Calculated properties

With PBEsol+DMFT, we obtain for the (11-20) face of Cu3Ni [P-6m2, no. 187] (5.0 Å film) a calculated E_gap of 0.00 eV. Measurements on bulk Cu0.75Ni0.25 (alloy, Fm-3m) find a band gap of 0 eV (metallic, no gap).